Computed values

With DFT (PBE), we obtain for HfWN2 [P-6m2] (+2.25% shear strain between [0001] and [11-20]) an electronic density of states near the Fermi level (within about 0.2 eV) of 0.158 states/eV per atom, a Fermi velocity averaged over the Fermi surface of 2.615 10⁵ m/s, a strain energy per atom of 3.120 meV atom⁻¹ and a shear stress of 4.000 GPa.
Calculations on CsCl-type MgY with WC yield an electronic density of states near the Fermi level (within about 0.2 eV) of 1.249 states/eV per atom and a Fermi velocity averaged over the Fermi surface of 2.861 10⁵ m/s.
Calculations on PtRu₅ [P-3m1] with DFT (PBE) yield an electronic density of states near the Fermi level (within about 0.2 eV) of 1.030 states/eV per atom.
Calculations on layered LiVS₂ with DFT (PBE) yield an electronic density of states near the Fermi level (within about 0.2 eV) of 0.424 states/eV per atom and a Fermi velocity averaged over the Fermi surface of 3.038 10⁵ m/s.
With DFT (PBE), we obtain for K2OsCl5Br [I4mm] (+3% biaxial strain in the (001) plane, other dimensions held) an electronic density of states near the Fermi level (within about 0.2 eV) of 0.666 states/eV per atom, a spin polarization near the Fermi level of -99.99 %, a largest atomic spin magnetic moment of 1.463 μ_B, a strain energy per atom of 3.411 meV atom⁻¹ and a half-trace of the in-plane stress tensor (compression negative) of 0.675 GPa.
With DFT (r2SCAN), we obtain for CdCu₂ [I4/mmm] an electronic density of states near the Fermi level (within about 0.2 eV) of 0.288 states/eV per atom and a Fermi velocity averaged over the Fermi surface of 11.63 10⁵ m/s.
With DFT (PBE), we obtain for Fe₃Co₃Ga₂C [P4mm] an electronic density of states near the Fermi level (within about 0.2 eV) of 0.659 states/eV per atom, a spin polarization near the Fermi level of -63.51 % and a largest atomic spin magnetic moment of 2.313 μ_B.
With DFT (r2SCAN), we obtain for TaNbSe₅ [I4mm] (at 8 GPa) an electronic density of states near the Fermi level (within about 0.2 eV) of 0.735 states/eV per atom.
Calculations on BaCaAl₇Ga [P2] (+2% (010) biaxial strain) with DFT (PBE) (remark: doubtful) yield an electronic density of states near the Fermi level (within about 0.2 eV) of 0.276 states/eV per atom.
With DFT (PBEsol), we obtain for Nb3Mo3Al2 [R32] an electronic density of states near the Fermi level (within about 0.2 eV) of 0.940 states/eV per atom.
With DFT (PBE), we obtain for Hg₂CuSn [Fm-3m] (lattice fixed to that of Rh₂CuSn) an electronic density of states near the Fermi level (within about 0.2 eV) of 0.423 states/eV per atom, a Fermi velocity averaged over the Fermi surface of 11.29 10⁵ m/s, a polarization-averaged intraband plasma energy of 10.06 eV and a product of resistivity and electron mean free path, averaged over directions of 6.162 10⁻¹⁶ Ω m².
Calculations on Ba₂BiTaO₆ [P4/mmm] with DFT (r2SCAN) yield an electronic density of states near the Fermi level (within about 0.2 eV) of 0.083 states/eV per atom.